First-principles data

r2SCAN+rVV10 predicts that monolayer phosphorene on RuAl(110) (remark: the sheet didn't stay whole) has an unrelaxed work of adhesion of 3.95 J m⁻², an interlayer distance of 2.09 Å, a contact work function of 4.86 eV and a vacuum level shift on adding the 2D layer of -0.459 eV.
r2SCAN+rVV10 predicts that monolayer ZrS3 on Ag(111) has an unrelaxed work of adhesion of 0.681 J m⁻², an interlayer distance of 2.72 Å, a contact work function of 4.40 eV and a vacuum level shift on adding the 2D layer of 0.304 eV.
r2SCAN+rVV10 gives phosphorene monolayer/W (100) (remark: the sheet didn't stay whole) an unrelaxed work of adhesion of 7.05 J m⁻², an interlayer distance of 1.57 Å, a contact work function of 4.20 eV and a vacuum level shift on adding the 2D layer of 0.257 eV.
r2SCAN+rVV10 predicts that monolayer TiS3 on Sb(0001) has an unrelaxed work of adhesion of 0.318 J m⁻², an interlayer distance of 3.34 Å, a contact work function of 4.19 eV and a vacuum level shift on adding the 2D layer of 0.807 eV.
r2SCAN+rVV10 predicts that monolayer Sb2Te3 on Ni(111) has an unrelaxed work of adhesion of 1.56 J m⁻², an interlayer distance of 2.14 Å, a contact work function of 4.97 eV and a vacuum level shift on adding the 2D layer of -0.543 eV.
r2SCAN+rVV10 gives SnS monolayer/ZrSiSe an unrelaxed work of adhesion of 0.331 J m⁻², an interlayer distance of 3.21 Å, a contact work function of 4.89 eV and a vacuum level shift on adding the 2D layer of -0.139 eV.
r2SCAN+rVV10 gives WSi2N4 monolayer/Au (111) an unrelaxed work of adhesion of 0.490 J m⁻², an interlayer distance of 3.18 Å, a contact work function of 5.31 eV and a vacuum level shift on adding the 2D layer of -1.01 eV.
r2SCAN+rVV10 gives BiOI monolayer/NbC (100) an unrelaxed work of adhesion of 0.459 J m⁻², an interlayer distance of 3.33 Å, a contact work function of 3.67 eV and a vacuum level shift on adding the 2D layer of 0.519 eV.
r2SCAN+rVV10 gives ZrS2 monolayer/Ir (111) (remark: the sheet didn't stay whole) an unrelaxed work of adhesion of 2.03 J m⁻², an interlayer distance of 2.22 Å, a contact work function of 5.63 eV and a vacuum level shift on adding the 2D layer of -0.454 eV.
r2SCAN+rVV10 gives MoTe2 monolayer/ZrTe2 an unrelaxed work of adhesion of 0.271 J m⁻², an interlayer distance of 3.73 Å, a contact work function of 5.04 eV and a vacuum level shift on adding the 2D layer of -0.167 eV.
r2SCAN+rVV10 predicts that Sb2Te3 monolayer/TiSe2 has an unrelaxed work of adhesion of 0.273 J m⁻², an interlayer distance of 3.40 Å, a contact work function of 5.52 eV and a vacuum level shift on adding the 2D layer of -0.547 eV.
r2SCAN+rVV10 gives monolayer SnS on Ir(111) (remark: the sheet didn't stay whole) an unrelaxed work of adhesion of 2.03 J m⁻², an interlayer distance of 2.35 Å, a contact work function of 5.61 eV and a vacuum level shift on adding the 2D layer of -1.53 eV.